According to DFT (r2SCAN), Na₂UF₈ (I4/mmm) has a bulk modulus B of 28 GPa.